Cl⁻ production by DEA to gas-phase CHClBrI with CHBrI as the neutral fragment was studied in PBE0-D3(BJ)//ωB97X-D3(BJ) (remark: not checked against measurements), where its thermochemical threshold energy at 0 K equals -0.43 eV.

A surface W atom (bonded to 10 W, and to Al of the adsorbate; level with the adsorbate-free surface's top heavy atom; one of 3 alike) beside reacted AlMe3 (split into CH3Al (on W) and 2 × CH3 (on W)) on bare W(110) (coverage 0.88 per nm²) was studied in r²SCAN on r²SCAN+rVV10 geometries (remark: other products may be lower), where its Bader charge of W (ground state) equals -0.43 e, its Bader charge of W (with the core hole, counting its charge) equals -1.06 e and its range of the initial-state W 4f7/2 shifts over the like atoms (highest less lowest) equals 0.26 eV.

A P_N center in β-silicon nitride (at the N site with 3 Si neighbors (average distance 1.73 Å), spin moment 0 μB in the +2 charge state and 1 μB in the +1 charge state) was studied in HISS (remark: one charge is never the lowest (negative U); such values missed their lab check), where its emission width at 0 K (electron capture at charge +2) equals 0.64 eV.

the reaction [TaO(OH)₄(H₂O)]⁻ + C₂H₄O₂ ⇌ [Ta(C₂H₃O₂)(OH)₅]⁻ + H₂O in aqueous solution (ligand, in any protonation state: acetate) was studied in ωB97M-V/SMD//B3LYP-D4 with 12 explicit outer waters plus a DLPNO-CCSD(T) correction found without them (remark: not checked against measurements, and ωB97M-V/SMD's mean absolute error on binding constants is 1.8 log units), where its log10 of the equilibrium constant at 25 °C equals 2.2.

The reaction CH3S* → CH3* + S* at a full inhibitor layer of methanethiol (bound by MeSH → CH3S* + ½ H2; 6.3 per nm²) on bare Ru(0001) surface (simulation cell cross-section 1.57 nm²) was studied in transition-state theory on optB88-vdW//r²SCAN+rVV10 (remark: r2SCAN+rVV10 missed its lab check on layers' densities and losses; the product can fall back, so it assumes a further step that takes 1 s; the products may lie far above their lowest places), where its log10 of the net rate per site in s⁻¹, ignoring competing reactions (150 °C) equals -0.5, its log10 of the net rate per site in s⁻¹, ignoring competing reactions (250 °C) equals -0.4, its log10 of the net rate per site in s⁻¹, ignoring competing reactions (350 °C) equals -0.3 and its log10 of the net rate per site in s⁻¹, ignoring competing reactions (450 °C) equals -0.3.

Within LAK on r²SCAN geometries, an O atom (bonded to 2 In and 2 Zn at 1.96 to 2.24 Å) in a-InGaZnO₄ (low density, 4.75 g/cc) (quenched sample no. 7, free of defects) (remark: such values missed their lab check; a learned potential made the glass) is found to have a quadrupole coupling C_Q of ¹⁷O of 1.64 MHz.

Within scalar-relativistic r²SCAN, an isolated pair of neutral Ar and Ti atoms (lowest electronic state found, classical scattering by the repulsive part of the potential, Ti striking Ar at rest, by laboratory energy) (remark: not checked against measurements) is found to have a nuclear stopping cross section (at 220 eV) of 377 eV Å², a nuclear stopping cross section (at 659 eV) of 641 eV Å², a nuclear stopping cross section (at 2198 eV) of 1030 eV Å² and a nuclear stopping cross section (at 6595 eV) of 1380 eV Å².

Within HISS, a Re_Hf center in m-hafnium oxide (N↑ − N↓ equivalent to 2 μB at q = +1 and 3 μB at q = 0) (remark: a lower electronic state was found; such values missed their lab check) is found to have an emission width at 0 K (electron capture at charge +1) of 0.60 eV.

Within r²SCAN+rVV10, antipolar orthorhombic (Pbca) ZrO2 with Al on 3.12% of the cation sites, Sc on 3.12% of the cation sites and compensating vacancies on 1.56% of the O sites (stress-free, one quasi-random Zr30AlScO63 cell) (remark: not checked against measurements) is found to have a shortest edge of the pseudocubic cell of 5.025 Å, a middle edge of the pseudocubic cell of 5.081 Å and a longest edge of the pseudocubic cell of 5.242 Å.

Within r²SCAN + spin-orbit coupling, HfMoSi (space group Pnma) (r2SCAN structure, axes b < a < c) is found to have a product ρλ of resistivity and mean free path (constant mean free path, along a) of 21.8 ×10⁻¹⁶ Ω m², a product ρλ of resistivity and mean free path (constant mean free path, along b) of 25.6 ×10⁻¹⁶ Ω m², a product ρλ of resistivity and mean free path (constant mean free path, along c) of 23.6 ×10⁻¹⁶ Ω m² and a product ρλ of resistivity and mean free path (constant mean free path, from the conductivity's mean over directions) of 23.6 ×10⁻¹⁶ Ω m².

The band of the skeletal bend at N bonded to two C and Hf (mixed with the motion of the slab's own bonds; skeletal bend at Hf bonded to three N and two Si; 2 modes per cell) at the reacting site after the step Hf(NEtMe)4 → Hf(NEtMe)3* + NEtMe* on bare buckled-dimer Si(100)-p(2×2) surface (supercell cross-section 1.2 nm²) was studied in GGA-PBEsol (remark: not checked against measurements; the product may have lower forms), where its infrared intensity (per cell, field normal to the surface) equals 3.1 km/mol.

an unsupported (100) nanosheet of 6 cation layers taken from the θ polymorph of Al₂O₃ (C2/m) (2 NH₃ adsorbed per side per 33 Å², (2×1) surface unit cell, indices of the 11.8 × 2.9 × 5.6 Å bulk cell) was studied in LDA on r²SCAN+rVV10 geometries (remark: not checked against measurements; some molecules are loosely bound and turn easily; sensitive to the arrangement of H), where its magnitude of the difference between its faces' vacuum levels equals 0.01 eV.

the gas-phase reaction [InCl2Br]2 → 2 InCl2Br was studied in a collision-limit estimate on PBE0-D3(BJ) (remark: not checked against measurements), where its log10 of an upper bound on the high-pressure rate constant in s⁻¹ (200 °C) equals 5.8, its log10 of an upper bound on the high-pressure rate constant in s⁻¹ (300 °C) equals 8.2 and its log10 of an upper bound on the high-pressure rate constant in s⁻¹ (400 °C) equals 9.8.

Within ωB97M-V//ωB97X-D3(BJ), the gas-phase dissociative electron attachment e⁻ + GeFCl → GeF + Cl⁻ (remark: not checked against measurements) is found to have a thermochemical threshold energy at 0 K of 0.64 eV.

HfCl4 adsorbed on a full inhibitor layer of (3-aminopropyl)triethoxysilane (bound by APTES + H* → SiC7H18NO2* + C2H6O; 1.4 per nm²), less one molecule per cell, on amorphous SiO2 with 4.1 OH per nm² (1.45 nm² cell) was studied in transition-state theory on ωB97M-V//r²SCAN+rVV10 (remark: not checked against measurements; one patch of a glass that a learned potential made; the slab has a lower form; with estimated vibrations), where its Arrhenius activation energy of molecular desorption (250 °C) equals 1.89 eV, its log10 of the rate constant of molecular desorption in s⁻¹ (150 °C) equals -5.5, its log10 of the rate constant of molecular desorption in s⁻¹ (250 °C) equals -1.2 and its log10 of the rate constant of molecular desorption in s⁻¹ (350 °C) equals 1.7.

An O atom (bonded to 3 In and 1 Zn; 3.62 Å from the defect) at an O vacancy holding one H (charge -1; as H on metal; the missing O was bonded to 3 In; nearest metals In at 1.5 Å, In at 2.1 Å, In at 2.4 Å, Zn at 2.4 Å and In at 3.6 Å) in amorphous ternary oxide containing indium and zinc in a mole ratio of 2 to 1 was studied in r²SCAN (remark: such values missed their lab check; a learned potential made the glass; it may ionize in a larger cell; metals trap two of the electrons, and in HSE06 such forms are almost never as stable as charge +1; includes a lasting rearrangement of the glass), where its quadrupole coupling C_Q of ¹⁷O equals 2.88 MHz and its field-gradient asymmetry η equals 0.66.

Within r²SCAN-D4//ωB97X-D3(BJ), the gas-phase dissociative ionization e⁻ + Ru(CO)(CNMe) → Ru(CNMe) + CO⁺ + 2 e⁻ (CNMe: methyl isocyanide) (remark: not checked against measurements; a ground state's spin is unsure) is found to have a thermochemical threshold energy at 0 K of 16.13 eV.

the gas-phase dissociative ionization e⁻ + RuH2F → RuHF⁺ + H + 2 e⁻ was studied in PBE0-D3(BJ)//ωB97X-D3(BJ) (remark: not checked against measurements; a species has a lower, rearranged form), where its thermochemical threshold energy at 0 K equals 11.17 eV.

Within rev-vdW-DF2, the reaction Cu(hfac)2* → Cu(CF3C(O)CC(CF3)O)(hfac)* + H* on Al-terminated θ-CuAl2(001) precovered with 21.9 Cu per nm² (1.83 nm² cell, hfac: hexafluoroacetylacetonate) (remark: the surface itself rearranges; counts from the reactant's rearranged layer; the layer is metastable) is found to have a C-H distance in the transition state (breaking bond) of 1.50 Å, a magnitude of the transition state's imaginary frequency (rigid slab) of 1051 cm-1 and a zero-point correction to the forward barrier of -0.20 eV.

Within HSE, an O vacancy with added 2 F near the interface of amorphous Al2O3 on bixbyite In2O3(001) (5.2 Å into the amorphous Al2O3 from interface 1) (remark: one site in one model; the defect moves or rebonds away from this site; not checked against measurements) is found to have a binding energy (positive if bound) relative to 2 separate atoms of interstitial F 5.2 Å into the amorphous Al2O3 (Fermi level at the CBM of bixbyite In2O3) of 3.15 eV.

Within LAK on r²SCAN geometries, an In atom (bonded to 6 O; 3.91 Å from the defect) at an O vacancy holding one H (charge +1; as H on metal; the missing O was bonded to 1 In and 3 Zn; nearest metals Zn at 1.8 Å, In at 2.1 Å, Zn at 2.4 Å, Zn at 2.4 Å and In at 3.6 Å) in non-crystalline In–Ga–Zn oxide with [In]:[Ga]:[Zn] = 5:1:6 (remark: such values missed their lab check, which had only other elements; a learned potential made the glass) is found to have a quadrupole coupling C_Q of ¹¹⁵In of 167 MHz.

gaseous BMe(NMe2)2 (name: bis(dimethylamino)(methyl)borane) was studied in binary-encounter-Bethe (BEB) theory on Hartree-Fock orbitals with an ωB97M-V threshold (remark: not checked against measurements), where its electron-impact ionization rate coefficient (Maxwellian electrons, kT = 2 eV) equals 6.2e-16 m³/s, its electron-impact ionization rate coefficient (Maxwellian electrons, kT = 3 eV) equals 4.1e-15 m³/s, its electron-impact ionization rate coefficient (Maxwellian electrons, kT = 5 eV) equals 2.5e-14 m³/s and its electron-impact ionization rate coefficient (Maxwellian electrons, kT = 10 eV) equals 1.3e-13 m³/s.

Within ωB97M-V/C-PCM//B3LYP-D4, Si-Si scission by F⁻(aq) (Si model cluster: Si(SiH₃)₂(OH)-SiH₃) (with 3 extra explicit water molecules and 1 M etchant, via an associative route) (remark: this method missed its lab check) is found to have a Gibbs energy of the reactant complex relative to the separated reactants (25 °C) of 19.5 kJ/mol, a Gibbs energy of the first transition state relative to the separated reactants (Si-F forms, 25 °C) of 38.8 kJ/mol, a Gibbs energy of the intermediate relative to the separated reactants (adduct, 25 °C) of 31.6 kJ/mol, a Gibbs energy of the second transition state relative to the separated reactants (Si-Si breaks and H transfer, 25 °C) of 59.4 kJ/mol and a Gibbs energy of the product complex relative to the separated reactants (25 °C) of -57.5 kJ/mol.

the Σ5 (430)/(100)[001] asymmetric tilt grain boundary in fluorite CoSi2 was studied in r²SCAN (remark: not checked against measurements), where its grain boundary energy equals 1.024 J/m² and its excess volume per area equals 0.07 Å.